Within HSE06, the Y–C complex (Y_Hf–C_O) in monoclinic HfO₂ (#14) (remark: C_O–Y_Hf(+5) has rearranged away from the named sites; C_O–Y_Hf(+5) may not be converged; the host may rearrange around C_O(+6); C_O(+6) may not be converged; the host may rearrange around Y_Hf(+1)) is found to have a complex binding energy (isolated defects minus complex) for Fermi level at the host's own trapped hole's level of 1.05 eV.

SnAs (#12) was studied in r2SCAN+rVV10, where its theoretical band gap Eg equals 0.3 eV.

Within r2SCAN with HSE06 band edges, a S-for-N substitution (S_N) in Zr₃N₄ (#62) (4c site (0.36, 0.25, 0.48), in equilibrium with the host's decomposition products) (remark: further charges may be stable) is found to have a defect formation energy at mid-gap of 1.43 eV.

Within r2SCAN+rVV10, rock-salt LaS(1 1 0) (half a plane of LaS termination above LaS) is found to have a mean tensile surface stress (τ11 + τ22)/2 of 0.8 N/m.

Within r2SCAN+rVV10, Ga₂GeTe(0 0 1) (#122) (half a plane of Ga termination above GeTe) is found to have a Δz of surface Ga (positive away from the slab center) of -1.24 Å.

Within r2SCAN, the (001) surface of Ca3MgPd3 (Cmcm) (ending in CaPd over Ca and, on the other side, ending in Ca over Pd) is found to have an average surface energy of 0.90 J/m² and an isotropic part of the mean tensile surface stress of 0.7 N/m.

Within r2SCAN, C14 Mg₂Y(10-10) (Y₂Mg termination above 2 Mg) is found to have a surface energy of 1.0 J/m².

Within r2SCAN, a vacancy of Ge next to a vacancy of O in α-quartz GeO2 (P3121) (remark: the host may rearrange around v_Ge–v_O(-4); v_Ge–v_O(-4) may not be converged; v_Ge–v_O can rearrange into a lower defect) is found to have a metastable (−3/−4) thermodynamic transition level above the valence band edge of 4.20 eV.